First-principles data

We ran r2SCAN+rVV10 on the etch step (*O)TiF3 + H2O(g) → *OH + TiF3(OH)(g) (H2O breaking the last Ti-O back bond; once the site has reacted with 2 HF; Ti in place of the reacting Si atom; the site also has a dative bond to *OH) on low-cristobalite SiO2(101) carrying 4.9 single silanol (≡Si–OH) sites per nm² (A_cell = 1.63 nm²) and found that its slab HOMO energy vs. vacuum before the reaction step is -8.22 eV, its lowest unoccupied level of the slab relative to the vacuum level before reaction is -3.83 eV, its vacuum-referenced energy of the slab's highest occupied state after reaction and desorption of any volatile product is -8.09 eV and its lowest unoccupied energy level of the slab relative to vacuum after the reaction step and removal of any gaseous product is -1.61 eV.